First-principles data

With LAK with a full core hole on r²SCAN geometries, we obtain for an O atom (neighbours Ga at 1.86 Å (which has 4 O), In at 2.10 Å (5 O), In at 2.15 Å (5 O)) in amorphous InGaZnO$_4$ generated with a cooling rate of 270 K/ps (pristine, quenched model 1, 1 eV broadening, energies calibrated against the measured ZnO peak) (remark: not checked against measurements; a learned potential made the glass) a peak cross-section of the O K-edge absorption (1st of 4 peaks) of 0.76 Mb, a peak cross-section of the O K-edge absorption (2nd of 4 peaks) of 1.01 Mb, a peak cross-section of the O K-edge absorption (3rd of 4 peaks) of 0.50 Mb and a peak cross-section of the O K-edge absorption (4th of 4 peaks) of 0.29 Mb.